Calculated properties

Formula & Space group & Theory & Longitudinal speed of sound in a polycrystal [km/s] & Transverse speed of sound in a polycrystal [km/s] & Elastic Debye temperature [K] \\
\hline
MgCdGe$_2$O$_6$ & R3 & PBEsol & 6.700 & 3.548 & 538.2 \\